First-principles data

The reaction O-H* + SiMe(NMe2)3 → O-SiMe(NMe2)2* + HNMe2 (SiMe(NMe2)3 = tris(dimethylamino)(methyl)silane) on amorphous HfO$_2$ with 6.7 OH per 100 Å² of surface (1.19 nm² supercell, gas pressure 10 Pa) was studied in transition-state theory on r2SCAN+rVV10 (remark: not checked against measurements; one patch of a glass that a learned potential made), where its Arrhenius-form activation energy for release of the gaseous product from the surface at 250 °C equals 0.44 eV, its log10 of the pre-exponential factor for product desorption in s⁻¹ at 250 °C equals 15.9 and its 250 °C desorption rate constant of the gaseous product, as log10(k/s⁻¹) equals 11.7. Within r2SCAN+rVV10//rev-vdW-DF2, NO on Mo(111) (supercell area of 1.2 nm²) (remark: the surface itself rearranges) is found to have a mean adsorption energy per adsorbate at 15.8 per nm² (negative values mean binding) of -2.66 eV.